Simulation summary

Task: estimate the DFT (r2SCAN) result for Zr2Te (space group C2/m).
Answer: density of states within about 0.4 eV of the Fermi level 0.735 states/eV per atom

Task: estimate the LAK result for Ga_Zn in Zn2Au2LaBa (space group P-3m1) (Ga doping level: 25%).
Answer: density of states within about 0.4 eV of the Fermi level 0.686 states/eV per atom

Task: estimate the DFT (PBEsol) result for N_C (site 6 of 6) in ordered Ge1.5Si2.5C3 (space group P1) (1/12 substitution).
Answer: density of states within about 0.4 eV of the Fermi level 0.112 states/eV per atom

Q: What does DFT (PBEsol) give for CaCu3PdZn2 (space group Fmm2)?
A: The density of states within about 0.4 eV of the Fermi level is 0.343 states/eV per atom and the energy of mixing from CaCu4Zn2 and CaPd4Zn2 in the I4/mmm structure is -29.41 meV/atom.

Q: What does DFT (r2SCAN) give for Ta substituting for Al in NiAs-type AlAs (space group P63/mmc) (1 in 18)?
A: The density of states within about 0.4 eV of the Fermi level is 0.200 states/eV per atom.

Task: estimate the DFT (r2SCAN) result for W2Co3Ni3 (space group R32).
Answer: density of states within about 0.4 eV of the Fermi level 0.794 states/eV per atom

Q: What does hybrid DFT (HSE06) give for SnZrScC (space group P-6m2)?
A: The density of states within about 0.4 eV of the Fermi level is 0.290 states/eV per atom.

Q: What does SCAN+rVV10 give for Ti_Zr in Ir3ZrMg2 (space group P2/m) (1/8 substitution)?
A: The density of states within about 0.4 eV of the Fermi level is 0.308 states/eV per atom.